Sc2AlF9 in P-3m1, -2.4% biaxial strain in the (0001) plane / r2SCAN / lowest optical phonon at the zone centre (negative if imaginary): -47.23 cm⁻¹ / mean electronic relative permittivity: 2.051 / long-wavelength refractive index (mean over directions): 1.432 / birefringence (extraordinary less ordinary index): 0.021
NiCu₂SiSe₄ in #42 / r2SCAN / net moment: 0.0 μB per atom
WNbSSe₃ in #156, at 8 gigapascals / rev-vdW-DF2 / density of states within about 0.2 eV of the Fermi level: 0.469 states/eV per atom
α-iron disilicide, +1% [001] uniaxial strain / HSEsol / lowest optical phonon at the zone centre (negative if imaginary): 235.4 cm⁻¹